Compound; Space group; System; Method; Remark; Result
single O vacancy near where noncrystalline Al₂O₃ meets the (001) face of SnO; -; 7.6 Å into the SnO from interface 2, at a site bonded to 4 Sn; r2SCAN+rVV10; "one site in one model; shallow levels aren't counted"; charge state stable throughout the band gap of SnO 0.00 e
reaction intermediate of Si-N bond cleavage by OH⁻ ions in water for Si(OH)₃-NHSiF₃, a molecular cluster model of silicon nitride; -; "3 further explicit waters, etchant at 1 mol/L, associative path; at this point: adduct"; ωB97M-V/SMD//B3LYP-D4; -; "Wiberg index of the scissile Si–N bond to the leaving group 0.56; IAO charge on the central Si atom 1.83 e; IAO charge on the leaving N -1.22 e"
initially bare Si(111), with adatoms and rest atoms (2×2), after adsorbing 2.6 F per nm²; -; 1.53 nm² cell; r2SCAN+rVV10; a rebuilt layer, which a real surface needn't reach; "initial mean Bader charge of surface Si later bonded to 1 added F 0.05 e; mean Bader charge of surface Si bonded to 1 added F, after modification 0.88 e; initial mean bond distance to back-bonded Si neighbors, intact bonds, for surface Si that takes up 1 added F 2.392 angstrom; final mean length of surviving Si–Si back bonds at surface Si coordinated by 1 added F 2.378 angstrom"
diamond-cubic Ge; Fd-3m; B on Ge's site next to a vacancy of Ge, net spin 1 μB at charge -2 and 0 μB at charge -3; r2SCAN + one-dimensional multiphonon theory with HSE06 coupling; "the pair isn't bound at some charges; less sure for a partly filled level; depends on the cell's size; one charge would lose its carrier to a band; other routes probably dominate; such values missed their lab check badly, and real capture can be far faster"; σ_n(T = 300 K) for direct multiphonon capture of an electron at a defect of charge -2 2.3e-19 cm²
Ru(CO)₄* → Ru(CO)₃* + CO* on Ru(0001) precovered with 5.9 O atoms/nm²; -; 1.02 nm² cell; optB88-vdW//rev-vdW-DF2; "the same calculation in rev-vdW-DF2 missed its lab check on clean surfaces' barriers; the layer rearranges into a higher form than its reference, and a lower one may exist"; "forward barrier E_a,fwd, referenced to the adsorbed reactant 0.20 eV; TS energy vs. gas-phase reactant -2.75 eV"
NF₃ on clean Pd(111); -; coverage 0.95 per nm², intact; r2SCAN+rVV10; at best metastable, as a reacted form is lower in r2SCAN+rVV10; "Bader charge on the adsorbate (net, positive for electron loss) -0.05 e; ΔWF on adsorption -0.21 eV"
rock salt GaN with Mg on 8.33% of the cation sites and Sn on 8.33% of the cation sites; -; stress-free, one quasi-random Ga40Mg4Sn4N48 cell; r2SCAN+rVV10; -; "Q_Bader(Ga), mean 1.75 e; Q_Bader(Sn), mean 2.24 e; Q_Bader(Mg), mean 1.73 e; Q_Bader(N), mean -1.78 e"
sapphire (Al₂O₃); -; Nᵢ center, charge +3; HSE; -; "N-O bond length (3 nearest O atoms) 1.42 angstrom; stretching force constant between nitrogen and each of its 3 nearest oxygen atoms 14.9 eV/Å²; d(N–Al) to the closest Al atom 2.12 angstrom; N–Al stretching force constant for the nearest Al atom 4.9 eV/Å²; 2nd shortest N-Al interatomic distance around N 2.27 angstrom; radial N–Al force constant k_r (2nd closest neighbouring Al atom) 6.3 eV/Å²"
In-Zn-O in the amorphous phase (In:Zn at. ratio 5:1); -; H on metal at an O vacancy holding two H (charge 0); LAK on r2SCAN geometries; "such values missed their lab check, which had only other elements; a learned potential made the glass; some sites aren't minima in HSE06; some sites include a lasting rearrangement of the glass"; "²H C_Q magnitude (mean of 16 sites) 0.053 MHz; lower end of the range of ²H C_Q magnitudes at 16 sites 0.027 MHz; ²H nuclear quadrupole coupling constant C_Q (absolute value, maximum over 16 sites) 0.077 MHz; 1σ spread in the magnitude of C_Q(²H) across 16 sites 0.015 MHz; mean ²H abs(C_Q), 6 sites bonded to 2 In 0.067 MHz; mean ²H abs(C_Q), 3 sites bonded to 3 In 0.043 MHz"
Ru₂Si; Pnma; isolated [010] nanowire with a diameter of 0.93 nm, made, 21 atoms per repeat, as Ru14Si7; RPBE on rescaled r2SCAN geometries; functionals differ widely on its moments; "maximum magnetic moment per atomic site 0.78 μ_B; min. on-site moment μ_min (negative if antiparallel to μ_max) -0.12 μ_B; net magnetic moment per 21-atom cell (sum of atomic moments) 2.42 μ_B"
Co substituting for Ni at the coincidence interface of NiAl(110) with Si-terminated 3C-SiC(111); -; substituting for Ni 0.4 Å from the interface plane, one solute atom per 1.16 nm², matched at 10:14 surface cells, rotated by 10.9°, SiC strained by 1.4% and -0.6%; r²SCAN; "not checked against measurements; an idealized interface, with no sites tried inside the SiC"; energy change on moving the solute from a substitutional site in bulk NiAl to the segregation site -0.20 eV
m-HfO₂; -; (Hᵢ–Ti_Hf) defect complex, net spin 1 μB at charge 0 and 0 μB at charge -1, in a metastable form at charge 0; DD-r2SCAN; "one charge is never the lowest (negative U); a lower electronic state was found; the host also self-traps holes; such values missed their lab check"; vertical transition energy for radiative hole capture, initial charge state -1 1.51 eV